{"compound": "Ti6C5O", "space_group": "C2/m", "method": "MACE-MPA-0 (machine-learned potential)", "arithmetic mean of the Voigt and Reuss shear moduli [GPa]": 183.0, "modulus of elasticity (Hill average) [GPa]": 448.2, "Poisson's ratio from the Hill-averaged bulk and shear moduli": 0.224, "longitudinal wave speed c_L in a polycrystal [km s⁻¹]": 10.19, "S-wave velocity of the polycrystalline material [km s⁻¹]": 6.076, "elastic-constant Debye temperature T_D [K]": 925.1}
{"compound": "wolframite-type GaTaO4", "system": "substitutional nickel impurity at the gallium site (Ni_Ga), 25% Ni-doped", "method": "PBEsol+SOC", "net spin magnetic moment per cell [μ_B]": 1.006, "largest atomic spin magnetic moment [μ_B]": 0.775, "highest atom-resolved orbital moment m_L in absolute value [μ_B]": 0.065}
{"compound": "SrMgGa4(11-20)", "space_group": "P-6m2", "system": "4.4 Å thick film", "method": "r2SCAN meta-GGA", "average nearest-neighbor distance [angstrom]": 2.740, "vertical distance between the film's topmost and bottommost nuclei [angstrom]": 2.332, "shortest interatomic contact [angstrom]": 2.537}
{"compound": "Ta2CrS6", "space_group": "C2/m", "system": "sheet, 1 layer", "method": "r2SCAN+D3(BJ)", "cleavage energy E_cl [J/m^2]": 0.38}
{"compound": "Ti3PN(110)", "space_group": "Cmcm", "system": "6.0 Å thick film", "method": "HSE06 hybrid DFT", "density of electronic states g(E) within roughly 0.2 eV on either side of the Fermi level [states/eV per atom]": 0.528}
{"compound": "Y7Pd2S2", "system": "(010) film, about 15 Å thick (on the ordered crystal's own axes), with La for the outermost Y", "method": "HSE06 hybrid DFT", "computed E_g [eV]": 0.00}
{"compound": "NbIrCo4", "space_group": "F-43m", "method": "vdW-DF-cx", "density of electronic states g(E) within roughly 0.4 eV on either side of the Fermi level [states/eV per atom]": 1.397, "spin polarization near the Fermi level [%]": -48.17, "largest atomic spin magnetic moment [μ_B]": 1.336}
{"compound": "Sb2S3", "space_group": "P-1", "system": "substitutional selenium impurity at the sulfur site (Se_S) (site 1 of 6), 1 out of 24", "method": "HSE06+D3(BJ)", "ΔE_sub [eV]": 0.31}
{"compound": "Mg2Si3O8(110)", "space_group": "C2/m", "system": "9.4 Å thick film", "method": "HISS", "computed E_g [eV]": 7.14}
{"compound": "TiCr2", "space_group": "Fd-3m", "system": "Li substituting for Ti, 1 in 8", "method": "AM05", "remark": "doubtful: it includes the strain energy of another functional's geometry", "ΔE_sub [eV]": 3.07}
{"compound": "Ti4ZnInO2", "space_group": "P-6m2", "method": "HSE06 hybrid DFT", "density of electronic states g(E) within roughly 0.4 eV on either side of the Fermi level [states/eV per atom]": 0.482}
{"compound": "Sc3CoAl3Sn2", "space_group": "P31m", "system": "neutral C interstitial, 27-atom cell", "method": "BEEF-vdW", "density of electronic states g(E) within roughly 0.4 eV on either side of the Fermi level [states/eV per atom]": 0.464}
{"compound": "NbIr8", "space_group": "I4/mmm", "method": "DFT-LDA", "density of electronic states g(E) within roughly 0.2 eV on either side of the Fermi level [states/eV per atom]": 0.871}
{"compound": "Hf3ZrC3N", "space_group": "Cm", "system": "neutral nitrogen vacancy (V_N) (next to 3 Hf and 3 Zr), vs. pure elements, 48 atoms/cell", "method": "DFT (PBEsol)", "remark": "doubtful: it relaxed to a cell whose proportions differ from the given one's by over 8%", "formation energy E_f [eV]": 3.16}
{"compound": "NbW3CN3", "space_group": "P-6m2", "system": "substitutional molybdenum impurity at the tungsten site (Mo_W), 1 out of 9", "method": "AM05", "density of electronic states g(E) within roughly 0.4 eV on either side of the Fermi level [states/eV per atom]": 0.350}
{"compound": "CaAgZnSi2", "space_group": "I-4m2", "system": "neutral silver vacancy (V_Ag), vs. pure elements, 25 atoms/cell", "method": "r2SCAN-L", "remark": "doubtful: it includes the strain energy of another functional's geometry", "formation energy E_f [eV]": 0.62}
{"compound": "MgAgInSe3(010)", "space_group": "Cm", "system": "8.5 Å thick film", "method": "DFT (PBEsol)", "ionization energy [eV]": 5.74}
{"compound": "Ti2TaFe", "space_group": "P4/mmm", "system": "(110) surface, 8.4 Å film", "method": "BEEF-vdW", "remark": "doubtful: it includes the strain energy of another functional's geometry", "γ_surf [J/m^2]": 2.26}
{"compound": "Zr2WSi2", "space_group": "P4/mbm", "system": "neutral silicon vacancy (V_Si), 30 atoms per supercell", "method": "r2SCAN+SOC", "density of electronic states g(E) within roughly 0.4 eV on either side of the Fermi level [states/eV per atom]": 0.410}
{"compound": "Ta3Mo5", "space_group": "Im-3m", "method": "DFT-LDA", "density of electronic states g(E) within roughly 0.4 eV on either side of the Fermi level [states/eV per atom]": 0.578}
{"compound": "ordered Ba1.5Ca0.5AuO2Cl", "space_group": "Pm", "method": "SevenNet-0 (machine-learned potential)", "V/N [Å3/atom]": 25.1}
{"compound": "Y2PdAg", "space_group": "P4/mmm", "method": "N12", "density of electronic states g(E) within roughly 0.4 eV on either side of the Fermi level [states/eV per atom]": 0.749}
{"compound": "Ti2C", "space_group": "Fd-3m", "system": "neutral C interstitial, 24-atom cell", "method": "r2SCAN meta-GGA", "density of electronic states g(E) within roughly 0.4 eV on either side of the Fermi level [states/eV per atom]": 0.494}
{"compound": "CuIrPt2Ni4Al8", "space_group": "C2/m", "method": "r2SCAN meta-GGA", "V/N [Å3/atom]": 12.9}
{"compound": "La3Pd(110)", "space_group": "Cmcm", "system": "11.0 Å thick film", "method": "r2SCAN+SOC", "workfunction [eV]": 2.66}
{"compound": "TaRu5Al4", "space_group": "P-1", "system": "neutral antisite aluminum on the ruthenium sublattice (Al_Ru) (next to 6 Al, 6 Ru and 2 Ta), vs. pure elements, 30 atoms/cell", "method": "SevenNet-l3i5 (machine-learned potential)", "formation energy E_f [eV]": 0.61}
{"compound": "Si8C7Ge", "space_group": "Amm2", "system": "neutral C vacancy (site 2 of 4), 32-atom cell, from the pure elements", "method": "r2SCAN meta-GGA", "formation energy E_f [eV]": 4.59}
{"compound": "Y4PdZn2Al", "space_group": "R-3m", "system": "(10-10) surface, 5.7 Å film", "method": "HSE06 hybrid DFT", "workfunction [eV]": 3.18}
{"compound": "ordered Hf0.5Ti0.5WO4(001)", "space_group": "Immm", "system": "10.3 Å thick film", "method": "r2SCAN meta-GGA", "γ_surf [J/m^2]": 1.24}
{"compound": "TiNiAs(100)", "space_group": "Pnma", "system": "12.3 Å thick film", "method": "r2SCAN meta-GGA", "average nearest-neighbor distance [angstrom]": 2.387, "vertical distance between the film's topmost and bottommost nuclei [angstrom]": 11.23, "shortest interatomic contact [angstrom]": 2.205}
{"compound": "TmZnSn2", "space_group": "P4/nmm", "method": "r2SCAN meta-GGA", "net magnetic moment μ [Bohr magnetons per atom]": 0.38}
{"compound": "Co3Si", "system": "slab cut parallel to the (100) plane, roughly 8 Å in thickness, outermost Co sites occupied by Rh", "method": "PBEsol+DMFT", "largest persistent d-electron local moment in the paramagnet [μ_B]": 0.491, "largest instantaneous d-electron local moment [μ_B]": 1.483, "mass enhancement factor": 1.521}